First-principles data

Within PBEsol+SOC, CoPd5 (R32) (at 12 GPa) is found to have a magnetic moment of 0.6 μ_B/atom.

AlPb2NbO6 (Amm2) was studied in DFT-PBEsol, where its wavenumber of the lowest-lying optical phonon at the Brillouin zone centre (negative if imaginary) equals 41.27 cm-1, its average high-frequency dielectric constant equals 6.959 and its long-wavelength index of refraction (isotropic average) equals 2.638.

FeCo4In5 (P4/mmm) (-0.8% uniaxial strain along [110]) was studied in DFT-PBEsol, where its electronic density of states near the Fermi level (within about 0.2 eV) equals 0.835 states/eV per atom, its spin polarisation near the Fermi level equals -11.48 %, its highest spin moment of any atom equals 2.224 μB, its strain energy equals 0.373 meV per atom and its uniaxial stress (+ tensile, − compressive) equals -1.038 GPa.

Within hybrid DFT (HSE06), ScNi4In (F-43m) is found to have an electronic density of states near the Fermi level (within about 0.2 eV) of 0.517 states/eV per atom.